First-principles data

Nb6RhAu (space group Pm-3, no. 200) was studied in DFT-r2SCAN (remark: +2.08 eV and +1.89 eV on other faces), where its E_ads(H) − E_ads(CO) (r²SCAN) equals 2.14 eV.